Simulation summary

compound, case, functional, remark, result
gas-phase reaction BiMe2(tBu) → BiMe2 + tBu, -, PBE0-D3(BJ), not checked against measurements, bond strength as the dissociation enthalpy at T = 298 K 171.0 kJ mol⁻¹; entropy of reaction at 298 K and 1 bar 193 J/(mol K)
the gas-phase reaction TaCl2(NH2)3 → TaCl2(NH2)2 + NH2, -, CCSD(T)//PBE0-D3(BJ), not checked against measurements, bond strength as the dissociation enthalpy at T = 298 K 354.7 kJ mol⁻¹
gas-phase reaction Zr(nBu)(NMe2)3 → Zr(NMe2)3 + nBu, -, PBE0-D3(BJ), not checked against measurements, bond strength as the dissociation enthalpy at T = 298 K 278.6 kJ mol⁻¹; entropy of reaction at 298 K and 1 bar 196 J/(mol K)
gas-phase reaction SnMe(NH2)3 → Sn(NH2)3 + Me, -, ωB97M-V//PBE0-D3(BJ), -, bond strength as the dissociation enthalpy at T = 298 K 275.1 kJ mol⁻¹; Gibbs free energy of reaction at 298 K and 1 bar 231 kJ mol⁻¹; Gibbs free energy of reaction at 500 K and 1 bar 200 kJ mol⁻¹; Gibbs free energy of reaction at 700 K and 1 bar 168 kJ mol⁻¹
gas-phase reaction GeH2Me2 → GeHMe2 + H, -, CCSD(T)//PBE0-D3(BJ), -, bond strength as the dissociation enthalpy at T = 298 K 360.4 kJ mol⁻¹
gas-phase reaction MgCl(NCO) → MgCl + NCO, -, PBE0-D3(BJ), not checked against measurements, bond strength as the dissociation enthalpy at T = 298 K 442.4 kJ mol⁻¹; entropy of reaction at 298 K and 1 bar 154 J/(mol K)
gas-phase reaction V(O)Et3 → V(O)Et2 + Et, -, ωB97M-V//PBE0-D3(BJ), -, bond strength as the dissociation enthalpy at T = 298 K 186.3 kJ mol⁻¹; Gibbs free energy of reaction at 298 K and 1 bar 137 kJ mol⁻¹; Gibbs free energy of reaction at 500 K and 1 bar 102 kJ mol⁻¹; Gibbs free energy of reaction at 700 K and 1 bar 67 kJ mol⁻¹
gas-phase reaction W(CF3)F5 → WF5 + CF3, -, PBE0-D3(BJ), -, bond strength as the dissociation enthalpy at T = 298 K 160.7 kJ mol⁻¹; entropy of reaction at 298 K and 1 bar 202 J/(mol K)
the gas-phase reaction Hf(NMe2)3(NiPr2) → Hf(NMe2)3 + NiPr2, -, ωB97M-V//PBE0-D3(BJ), not checked against measurements, bond strength as the dissociation enthalpy at T = 298 K 399.7 kJ mol⁻¹; Gibbs free energy of reaction at 298 K and 1 bar 338 kJ mol⁻¹; Gibbs free energy of reaction at 500 K and 1 bar 295 kJ mol⁻¹; Gibbs free energy of reaction at 700 K and 1 bar 253 kJ mol⁻¹
gas-phase reaction TiCp(NH2)3 → TiCp(NH2)2 + NH2, -, CCSD(T)//PBE0-D3(BJ), not checked against measurements, bond strength as the dissociation enthalpy at T = 298 K 322.9 kJ mol⁻¹
gas-phase reaction V(iPr)4 → V(iPr)3 + iPr, -, ωB97M-V//PBE0-D3(BJ), -, bond strength as the dissociation enthalpy at T = 298 K 184.3 kJ mol⁻¹; Gibbs free energy of reaction at 298 K and 1 bar 125 kJ mol⁻¹; Gibbs free energy of reaction at 500 K and 1 bar 85 kJ mol⁻¹; Gibbs free energy of reaction at 700 K and 1 bar 46 kJ mol⁻¹
gas-phase reaction Ba(tfac)2 → Ba(tfac) + tfac, tfac: trifluoroacetylacetonato, r2SCAN-D4//PBE0-D3(BJ), not checked against measurements, bond strength as the dissociation enthalpy at T = 298 K 463.3 kJ mol⁻¹